1. Pt4Au3 [R3m], +1% uniaxial strain along [0001]: EAM (force field) volume 17 Å³/atom
2. SnAl7 [P4/mmm]: optB86b-vdW volume 18 Å³/atom